Calculated properties

Task: estimate the r2SCAN+rVV10 result for ordered Hg0.25Cd0.75Te (space group P-43m).
Answer: reaction energy for release of solid Cd 1.02 eV per Cd atom